Q: What does DFT-r2SCAN give for CuFe₂Hf₂ (C2/c, No. 15)?
A: The crystallographic density Dx is 11.77 g/cc, the average nearest-neighbor distance is 2.388 Å, the cell parameter a is 8.800 Å, the lattice parameter b is 4.895 Å, the lattice parameter c is 7.273 Å and the ∠(a, c) of the conventional cell is 106.5 degrees.

Task: estimate the HSE06+D3 result for BrH₈ISb₂ (P4mm, No. 99).
Answer: crystallographic density Dx 3.807 g/cc, average nearest-neighbor distance 1.861 Å, cell parameter a 6.429 Å, lattice parameter c 4.837 Å, average distance from Br to its 4 nearest neighbors 2.782 Å and average distance from I to its 4 nearest neighbors 2.729 Å

Task: estimate the DFT-r2SCAN result for BaCaSc8Ga10 (I4/mmm).
Answer: crystallographic density Dx 5.004 g/cc, average nearest-neighbor distance 2.919 Å, cell parameter a 4.888 Å, lattice parameter c 34.29 Å, average distance from Ca to its 14 nearest neighbors 3.406 Å and average distance from Ba to its 14 nearest neighbors 3.427 Å

Q: What does DFT-r2SCAN give for Al₃NiPt₂Ti₃ (P6̄2m, No. 189)?
A: The crystallographic density Dx is 8.233 g/cc, the average nearest-neighbor distance is 2.555 Å, the cell parameter a is 6.994 Å, the lattice parameter c is 3.206 Å and the average distance from Ti to its 11 nearest neighbors is 2.811 Å.

Q: What does DFT-HSE06 give for CaSeSr₅Te₅ (Cm, No. 8)?
A: The crystallographic density Dx is 4.646 g/cc, the average nearest-neighbor distance is 3.211 Å, the cell parameter a is 8.065 Å, the lattice parameter b is 13.95 Å, the lattice parameter c is 8.061 Å and the ∠(a, c) of the conventional cell is 109.6 degrees.

Q: What does DFT-r2SCAN give for AlAsGa₄N₂P₂ (Pm, No. 6)?
A: The crystallographic density Dx is 4.601 g/cc, the average nearest-neighbor distance is 2.115 Å, the cell parameter a is 6.300 Å, the lattice parameter b is 3.627 Å, the lattice parameter c is 15.02 Å and the ∠(a, c) of the conventional cell is 98.08 degrees.

Task: estimate the DFT-r2SCAN result for MgNi₆ScTi₄ (I4/mmm, No. 139).
Answer: crystallographic density Dx 6.055 g/cc, average nearest-neighbor distance 2.549 Å, cell parameter a 4.273 Å, lattice parameter c 18.41 Å, average distance from Sc to its 14 nearest neighbors 2.920 Å and average distance from Mg to its 14 nearest neighbors 2.906 Å

Q: What does DFT-r2SCAN give for Au₃La₄Ru (Pmm2, No. 25)?
A: The crystallographic density Dx is 9.696 g/cc, the average nearest-neighbor distance is 2.918 Å, the cell parameter a is 4.069 Å, the lattice parameter b is 4.791 Å, the lattice parameter c is 10.96 Å and the average distance from Au to its 2 nearest neighbors is 3.074 Å.

Task: estimate the DFT-HSE06 result for O₄Rb₄Rh (C2/m, No. 12).
Answer: crystallographic density Dx 4.339 g/cc, average nearest-neighbor distance 2.309 Å, cell parameter a 9.692 Å, lattice parameter b 6.536 Å, lattice parameter c 6.431 Å and ∠(a, c) of the conventional cell 107.1 degrees

Task: estimate the DFT-r2SCAN result for Al3B3N3Sb2P (P31m).
Answer: crystallographic density Dx 4.453 g/cc, average nearest-neighbor distance 1.829 Å, cell parameter a 5.747 Å, lattice parameter c 5.606 Å, average distance from P to its 3 nearest neighbors 1.917 Å and average distance from Sb to its 3 nearest neighbors 2.246 Å

Task: estimate the DFT-r2SCAN result for Cl₃FHNa₅ (Cm, No. 8).
Answer: crystallographic density Dx 2.158 g/cc, average nearest-neighbor distance 2.486 Å, cell parameter a 12.44 Å, lattice parameter b 3.696 Å, lattice parameter c 9.187 Å and ∠(a, c) of the conventional cell 118.4 degrees

Q: What does DFT-r2SCAN give for Fe₆N₂NiPt (Fm3̄m, No. 225)?
A: The crystallographic density Dx is 9.213 g/cc, the average nearest-neighbor distance is 2.066 Å, the cell parameter a is 7.633 Å, the average distance from Pt to its 12 nearest neighbors is 2.699 Å and the average distance from Ni to its 12 nearest neighbors is 2.699 Å.

Task: estimate the DFT-r2SCAN result for Hg₅Se₄Te₄Zn₃ (P1, No. 1).
Answer: crystallographic density Dx 7.089 g/cc, average nearest-neighbor distance 2.579 Å, cell parameter a 6.188 Å, lattice parameter b 6.234 Å, lattice parameter c 13.04 Å and average distance from Hg to its 4 nearest neighbors 2.756 Å

Task: estimate the DFT-r2SCAN result for BGaLa₃ (C2/m, No. 12).
Answer: crystallographic density Dx 6.201 g/cc, average nearest-neighbor distance 2.718 Å, cell parameter a 15.79 Å, ∠(a, c) of the conventional cell 90.67 degrees and average distance from B to its 6 nearest neighbors 2.806 Å

Task: estimate the DFT-r2SCAN result for Ce₂O₃S (Pn3̄m, No. 224).
Answer: crystallographic density Dx 6.226 g/cc, average nearest-neighbor distance 2.499 Å, cell parameter a 5.771 Å, average distance from O to its 4 nearest neighbors 2.499 Å and average distance from S to its 4 nearest neighbors 2.499 Å

Task: estimate the r2SCAN+D3(BJ) result for NbS₄Se₂Sn₂ (C2/m, No. 12).
Answer: crystallographic density Dx 4.857 g/cc, average nearest-neighbor distance 2.541 Å, cell parameter a 13.62 Å, lattice parameter b 3.597 Å, lattice parameter c 8.848 Å and ∠(a, c) of the conventional cell 103.4 degrees

Q: What does HSE06+D3 give for ordered InSe₀.₁₂₅S₀.₈₇₅ (R3m, No. 160)?
A: The crystallographic density Dx is 4.614 g/cc, the average nearest-neighbor distance is 2.526 Å, the cell parameter a is 7.798 Å, the lattice parameter c is 25.05 Å, the average distance from S to its 3 nearest neighbors is 2.520 Å and the average distance from Se to its 3 nearest neighbors is 2.620 Å.

Q: What does DFT-r2SCAN give for ordered KI₀.₅Cl₀.₅ (P4/mmm, No. 123)?
A: The crystallographic density Dx is 2.578 g/cc, the average nearest-neighbor distance is 3.382 Å, the average distance from Cl to its 6 nearest neighbors is 3.383 Å and the average distance from I to its 6 nearest neighbors is 3.383 Å.

Q: What does DFT-PBEsol give for BeSTe₃Zn₃ (R3m, No. 160)?
A: The crystallographic density Dx is 5.340 g/cc, the average nearest-neighbor distance is 2.358 Å, the cell parameter a is 8.189 Å, the lattice parameter c is 9.959 Å, the average distance from Te to its 4 nearest neighbors is 2.565 Å and the average distance from S to its 4 nearest neighbors is 2.334 Å.

Q: What does r2SCAN+D3(BJ) give for AsSb₂SeTe (C2/m, No. 12)?
A: The crystallographic density Dx is 6.127 g/cc, the average nearest-neighbor distance is 2.660 Å, the cell parameter a is 11.57 Å, the lattice parameter b is 4.093 Å, the lattice parameter c is 13.14 Å and the ∠(a, c) of the conventional cell is 113.9 degrees.

Q: What does DFT-PBEsol give for Au₂PbSn₃Sr₃ (Cm, No. 8)?
A: The crystallographic density Dx is 7.949 g/cc, the average nearest-neighbor distance is 2.933 Å, the cell parameter a is 11.57 Å, the lattice parameter b is 4.871 Å, the lattice parameter c is 9.378 Å and the ∠(a, c) of the conventional cell is 105.4 degrees.

Q: What does DFT-PBEsol give for Li2HPS4 (P1)?
A: The crystallographic density Dx is 2.000 g/cc, the average nearest-neighbor distance is 1.958 Å, the cell parameter a is 5.315 Å, the lattice parameter b is 5.480 Å, the lattice parameter c is 6.195 Å and the average distance from Li to its 4 nearest neighbors is 2.455 Å.

Q: What does DFT-HSE06 give for RbPt2Se2S (C2/m)?
A: The crystallographic density Dx is 6.978 g/cc, the average nearest-neighbor distance is 2.581 Å, the cell parameter a is 12.47 Å, the lattice parameter b is 7.392 Å, the lattice parameter c is 7.838 Å and the ∠(a, c) of the conventional cell is 118.7 degrees.

Task: estimate the DFT-HSE06 result for As₂MgSb₂Sr₄Zn (Cm, No. 8).
Answer: crystallographic density Dx 4.518 g/cc, average nearest-neighbor distance 2.872 Å, cell parameter a 16.89 Å, lattice parameter b 4.520 Å, lattice parameter c 8.024 Å and ∠(a, c) of the conventional cell 91.16 degrees

Q: What does rev-vdW-DF2 give for As2S2O (C2)?
A: The crystallographic density Dx is 3.260 g/cc, the average nearest-neighbor distance is 2.032 Å, the ∠(a, c) of the conventional cell is 106.9 degrees and the average distance from S to its 2 nearest neighbors is 2.308 Å.

Task: estimate the DFT-r2SCAN result for GaSe₄W (C2/m, No. 12).
Answer: crystallographic density Dx 7.174 g/cc, average nearest-neighbor distance 2.466 Å, cell parameter a 11.49 Å, lattice parameter b 7.123 Å, lattice parameter c 6.505 Å and ∠(a, c) of the conventional cell 98.13 degrees

Task: estimate the DFT-r2SCAN result for BaOSnSr₂ (P4/mmm, No. 123).
Answer: crystallographic density Dx 5.083 g/cc, average nearest-neighbor distance 2.841 Å, cell parameter a 5.221 Å and average distance from Sr to its 2 nearest neighbors 2.610 Å

Task: estimate the DFT-r2SCAN result for Fe₃O₁₂Sc₄V (P1̄, No. 2).
Answer: crystallographic density Dx 4.777 g/cc, average nearest-neighbor distance 1.983 Å, cell parameter a 5.053 Å, lattice parameter b 5.382 Å, lattice parameter c 7.547 Å and average distance from V to its 6 nearest neighbors 1.945 Å

Q: What does DFT-r2SCAN give for Mg4HgPbSe4Te2 (Cm)?
A: The crystallographic density Dx is 4.856 g/cc, the average nearest-neighbor distance is 2.646 Å, the cell parameter a is 7.600 Å, the lattice parameter b is 13.80 Å, the lattice parameter c is 7.018 Å and the ∠(a, c) of the conventional cell is 90.96 degrees.

Q: What does DFT-PBEsol give for CoFe₇ (Fm3̄m, No. 225) (remark: doubtful)?
A: The crystallographic density Dx is 9.306 g/cc, the average nearest-neighbor distance is 2.421 Å, the cell parameter a is 6.847 Å, the average distance from Fe to its 12 nearest neighbors is 2.421 Å and the average distance from Co to its 12 nearest neighbors is 2.421 Å.

Q: What does DFT-HSE06 give for HfIn₄Pd₈Sb₄Ti₆Zr (C2, No. 5)?
A: The crystallographic density Dx is 8.203 g/cc, the average nearest-neighbor distance is 2.663 Å, the cell parameter a is 8.756 Å, the lattice parameter b is 12.44 Å, the lattice parameter c is 8.750 Å and the ∠(a, c) of the conventional cell is 90.14 degrees.

Q: What does DFT-HSE06 give for Al₃AsGaPSb₂ (Cm, No. 8)?
A: The crystallographic density Dx is 4.108 g/cc, the average nearest-neighbor distance is 2.472 Å, the cell parameter a is 13.80 Å, the lattice parameter b is 4.146 Å, the lattice parameter c is 7.175 Å and the ∠(a, c) of the conventional cell is 100.0 degrees.